DFT results

Compound & Space group & Method & Remark & Energy relative to the R-3 structure [meV/atom] \\
\hline
S & P3₂21 & r²SCAN & doubtful: it includes the strain energy of another functional's geometry & -23.33 \\